An In atom (bonded to 5 O and 1 H; to 6 O without the defect; 1.99 Å from the defect) at an O vacancy holding two H (charge +2; as one H on metal and a hydroxyl; the missing O was bonded to 3 In and 1 Zn; nearest metals In at 2.1 Å, In at 2.1 Å, In at 2.6 Å, Zn at 2.7 Å and Ga at 3.2 Å) in amorphous phase of InGaZnO4 (3 K/ps quench) was studied in LAK on r2SCAN geometries (remark: such values missed their lab check, which had only other elements; a learned potential made the glass), where its ¹¹⁵In NMR quadrupolar coupling parameter C_Q equals -135 MHz.

Within transition-state theory on rev-vdW-DF2//r2SCAN+rVV10, the reaction MoF6 → MoF5* + F* at a full inhibitor layer of trimethoxy(propyl)silane (bound by Si(nPr)(OMe)3 + H* → SiC5H13O2* + CH4O; 2.8 per nm²) on amorphous SiO2 with 4.1×10¹⁴ OH/cm² (1.45 nm² slab cell, gas phase at 10 Pa) (remark: not checked against measurements; an inhibitor lifts off the surface, over an unknown barrier; an unconfirmed saddle; includes a rearrangement of the surface; one patch of a glass that a learned potential made; the slab has a lower form; with estimated vibrations) is found to have a log k (base 10, k in s⁻¹) for the surface reaction from the adsorbed state at 400 °C of -0.5.